{"compound": "bimolecular gas-phase insertion step SiHCl + InF3 → In(SiHClF)F2", "method": "CCSD(T)//ωB97X-D3(BJ)", "298 K reaction enthalpy [kJ/mol]": -321.2}
{"compound": "gas-phase reaction Ru(dmpd)2 + Si(OH)(NH2)3 → Ru(OSi(NH2)3)(dmpd) + Hdmpd", "system": "second reactant: a molecular model of a silanol on nitride; surface modeled: silicon nitride; Hdmpd: 2,4-dimethyl-1,3-pentadiene, dmpd: 2,4-dimethylpentadienyl", "method": "PBE0-D3(BJ)//ωB97X-D3(BJ)", "remark": "not checked against measurements; the new group bends back onto the metal, which a surface may not allow", "298 K reaction enthalpy [kJ/mol]": 88.7}